Hg₄SrBi₂ (space group R3̄m, no. 166)
functional: GGA-PBEsol
formation energy: -0.26 eV/atom

Ni2TeSe3S3 (space group P31m), 1 + 1 superlattice
functional: DFT-LDA
remark: doubtful: it includes the strain energy of another functional's geometry
formation energy: -0.22 eV/atom

MnRhCoGa (space group F4̄3m, no. 216)
functional: SevenNet-l3i5 (machine-learned potential)
formation energy: -0.36 eV/atom

LaCuInGa2 (space group Imm2)
functional: optPBE-vdW
remark: doubtful: it includes the strain energy of another functional's geometry
formation energy: -0.46 eV/atom

Nb₂AsP (space group Cm, no. 8)
functional: AM05
formation energy: -0.91 eV/atom

Cs3CuAgI (space group Pmma), 2 + 2 superlattice
functional: MACE-MPA-0 (machine-learned potential)
formation energy: -0.37 eV/atom

CsKRbAu₃As₂ (space group R3̄m, no. 166), (2,2) superlattice
functional: HSE
formation energy: -0.55 eV/atom

Sc4Os3Ru3Co2 (space group R-3m), 1 + 1 superlattice
functional: r²SCAN
formation energy: -0.39 eV/atom

IrRhCo8 (space group P21/m), 2 + 2 superlattice
functional: r²SCAN
remark: doubtful: it includes the strain energy of another functional's geometry
formation energy: 0.03 eV/atom

YPtNiIn (space group P6₃mc, no. 186)
functional: vdW-DF-C09
remark: doubtful: it includes the strain energy of another functional's geometry
formation energy: -0.67 eV/atom

B19 TiAu (space group Pmma)
functional: MS2
remark: doubtful: it includes the strain energy of another functional's geometry
formation energy: -0.48 eV/atom

HfZrInN (space group P2/m), 1 + 1 superlattice
functional: MS0
remark: doubtful: it includes the strain energy of another functional's geometry
formation energy: -1.09 eV/atom

Ba₂MoWO₈ (space group I4̄, no. 82), (1,1) superlattice
functional: HSE
formation energy: -2.66 eV/atom

Ru₂CuAl₂ (space group I4mm, no. 107)
functional: r²SCAN
formation energy: -0.39 eV/atom

NbMo₄ (space group I4/m, no. 87)
functional: SG4
formation energy: -0.07 eV/atom

InBAl₄P₂Sb₄ (space group Pmm2, no. 25), (2,2) superlattice
functional: GGA-PBEsol
formation energy: -0.01 eV/atom